Simulation summary

crystal, symmetry, functional, result
Ni3Pa2O8 (nickel protactinium oxide), "C2/m, no. 12", hybrid DFT (HSE06), largest sphere-integrated Ni moment magnitude 1.72 μ_B; largest sphere-integrated O moment magnitude 0.13 μ_B
FeGaRuO6, P-31c, hybrid DFT (HSE06), largest sphere-integrated Fe moment magnitude 4.05 μ_B; largest sphere-integrated Ru moment magnitude 1.16 μ_B
Ra2NiPuO6 (radium nickel plutonium oxide), "Fm-3m, no. 225", hybrid DFT (HSE06), largest sphere-integrated Pu moment magnitude 2.37 μ_B; largest sphere-integrated Ni moment magnitude 1.67 μ_B; largest sphere-integrated O moment magnitude 0.12 μ_B
Ba3AgSi2O8, "C2/m, no. 12", hybrid DFT (HSE06), largest sphere-integrated Ag moment magnitude 0.51 μ_B; largest sphere-integrated O moment magnitude 0.11 μ_B
V2I3Br, "C2/m, no. 12", hybrid DFT (HSE06), largest sphere-integrated V moment magnitude 2.62 μ_B
Co2AlO4 (cobalt aluminum oxide), "Imma, no. 74", hybrid DFT (HSE06), largest sphere-integrated Co moment magnitude 2.49 μ_B
ZnFeGe2O6, "C2/c, no. 15", hybrid DFT (HSE06), largest sphere-integrated Fe moment magnitude 3.49 μ_B
C8H18Cl3FeN2O6, "C2, no. 5", hybrid DFT (HSE06), largest sphere-integrated Fe moment magnitude 4.04 μ_B; largest sphere-integrated Cl moment magnitude 0.12 μ_B
TlPtH2Cl8, "C2/m, no. 12", hybrid DFT (HSE06), largest sphere-integrated Tl moment magnitude 0.27 μ_B; largest sphere-integrated Cl moment magnitude 0.11 μ_B
CsAgCuCl4 (cesium silver copper chloride), "P21/m, no. 11", hybrid DFT (HSE06), largest sphere-integrated Cu moment magnitude 0.66 μ_B
La2CoF8 (lanthanum cobalt fluoride), "C2/m, no. 12", hybrid DFT (HSE06), largest sphere-integrated Co moment magnitude 2.62 μ_B
AlCrO3 (aluminum chromium oxide), "R-3, no. 148", hybrid DFT (HSE06), largest sphere-integrated Cr moment magnitude 2.44 μ_B
Co2In2O7 (cobalt indium oxide), "I41/amd, no. 141", hybrid DFT (HSE06), largest sphere-integrated Co moment magnitude 1.04 μ_B
Cr4Zr3NbF24 (chromium zirconium niobium fluoride), "Pm, no. 6", hybrid DFT (HSE06), largest sphere-integrated Cr moment magnitude 3.17 μ_B; largest sphere-integrated Nb moment magnitude 0.48 μ_B
Mn2FeV3(PO4)6, "P1, no. 1", hybrid DFT (HSE06), largest sphere-integrated Mn moment magnitude 4.33 μ_B; largest sphere-integrated Fe moment magnitude 4.04 μ_B; largest sphere-integrated V moment magnitude 1.51 μ_B
CH10Cl3MnNO2, "P21/c, no. 14", hybrid DFT (HSE06), largest sphere-integrated Mn moment magnitude 4.29 μ_B